First-principles data

## transition state of the gas-phase protolysis W((CH3)3CN)2(N(CH3)2)2 + CH3OH → W((CH3)3CN)2(N(CH3)2)(CH3O) + HN(CH3)2, singlet path
ωB97X-D3(BJ) results
length of the breaking W–N bond: 2.16 Å
Mayer bond order (MBO) of the W–N bond being broken: 0.67
length of the breaking H–O bond: 1.11 Å
Mayer bond order (MBO) of the H–O bond being broken: 0.64
r(W–O) for the bond being formed: 2.30 Å
W–O Mayer bond order (forming bond): 0.37

## the gas-phase reaction WCl5 + Si(NH2)(OSiH3)3 → W(NHSi(OSiH3)3)Cl4 + HCl, second reactant: a molecular model of an amino group on oxide; surface modeled: silicon oxynitride
ωB97X-D3(BJ) results
length of the newly formed W–N bond in the first product: 1.89 Å
first-product Mayer bond order for the newly created W–N bond: 1.34
Hirshfeld atomic charge of tungsten in product 1: 0.57 e
new H–Cl bond length in the second product: 1.28 Å
Mayer bond index for the H-Cl bond formed in the second product: 0.99